{"formula": "CsTl(SeH)2", "sg": "I4/m", "xc": "r2SCAN+rVV10", "VB1–VB2 splitting [eV]": 0.05}